First-principles data

orthorhombic InGaS2Se (space group No. 36)
functional: r²SCAN+rVV10
electron effective mass: 0.20 mₑ

1T-hafnium diselenide, uniaxial strain ∥ [1-100]: -0.8%
functional: PET-MAD-S 1.6+D3(BJ) (machine-learned potential)
volume per atom: 25.0 Å3/atom

tetragonal molybdenum dioxide
functional: r²SCAN+SOC
N(E) within ~0.2 eV of EF: 0.204 states/eV per atom
largest local spin magnetic moment μ_spin: 1.855 μ_B
maximum absolute local orbital moment: 0.062 μ_B

tetragonal Be2SnSiAs4 (space group No. 82)
functional: TASK
direction-averaged hole mass mh (harmonic mean): 0.215 mₑ